Calculated properties

Within r²SCAN, Ba₂Ag₅Sn₃ in No. 72 is found to have a mean net atomic charge of Ba from Bader analysis of 1.30 e, a mean net atomic charge of Ag from Bader analysis of -0.41 e and a mean net atomic charge of Sn from Bader analysis of -0.19 e. Within r²SCAN, SrCa₄Au₂ in No. 11 is found to have a mean net atomic charge of Sr from Bader analysis of 1.19 e, a mean net atomic charge of Ca from Bader analysis of 1.08 e and a mean net atomic charge of Au from Bader analysis of -2.74 e.